[DFT-LDA] WMoS2Te2 (Cm), sheet, 2-layer (remark: doubtful): electron affinity = 5.9 eV
[MS2] BaPbSn2F8, sheet: electron affinity = 1.8 eV
[DFT (PBEsol)] Li2GeO3(110) (Cmc2_1), t_film = 9.5 Å: electron affinity = 2.5 eV
[DFT-LDA] 1T-HfSe2 (P-3m1), sheet, 3 layers: electron affinity = 5.4 eV
[TPSS] rock-salt LiCl(110), t_film = 14.3 Å: electron affinity = 1.3 eV
[PBEsol+D3(BJ)] cubic AlP(110), t_film = 11.6 Å: electron affinity = 4.8 eV
[HSE06@PBE] InGa2P2As(100) (Imm2), t_film = 4.0 Å: electron affinity = 3.3 eV
[revPBE] alpha-HAlO2(010), t_film = 7.1 Å: electron affinity = 2.3 eV